Formula & Case & Method & Remark & Vertical transition level relative to the valence band maximum of GaN, q = +3 → +2 [eV] & Franck-Condon relaxation energy in charge state +2 after the vertical transition from +3 [eV] & Vertical transition level relative to the valence band maximum of GaN, q = +2 → +3 [eV] & Franck-Condon relaxation energy in charge state +3 after the vertical transition from +2 [eV] & Total mass-weighted displacement, +3/+2 [amu^½ Å] \\
\hline
an N vacancy near the interface of Al2SiO5 on GaN(0001) & 3.5 Å into the GaN from interface 2, the N face, (000-1), of GaN against Al2SiO5, at a site bonded to 4 Ga & HSE06 & one site in one model; a metastable level; not converged with the cell's size; an unsure charge correction; this method missed its lab check; includes rebonding & 2.31 & 0.90 & 0.18 & 1.23 & 6.5 \\